[HSE06 on r2SCAN geometries] amorphous InGaZnO4 (cooled at 3 K/ps), In atom (neighbours O at 2.05, 2.15 and 2.33 Å; nearest metal Ga at 3.20 Å; 1.7 Å from the defect) with the most spin in its sphere at an O vacancy (charge +1; the missing O was bonded to 1 In, 1 Ga and 2 Zn; nearest metals In at 1.7 Å, Ga at 2.0 Å, Zn at 2.3 Å, Zn at 2.6 Å and Ga at 3.5 Å) (remark: not checked against measurements; a learned potential made the glass; this method's Ga and In couplings were 30 to 70% too small in two measured radicals; the isotropic part lacks core polarization; this form is never the stable one in HSE06): A_iso(¹¹⁵In) = 6527 MHz, principal hyperfine parameter A_ii of ¹¹⁵In (smallest in magnitude) = 6415 MHz, second-strongest principal hyperfine coupling to the indium-115 nucleus = 6418 MHz, ¹¹⁵In HFCC (largest-magnitude principal component) = 6748 MHz